{"formula": "SnBiAsS", "sg": "Pmm2", "xc": "r2SCAN+rVV10", "reflectance (450 nm) [%]": 65, "reflectance (550 nm) [%]": 66, "reflectance (633 nm) [%]": 63, "reflectance (650 nm) [%]": 63}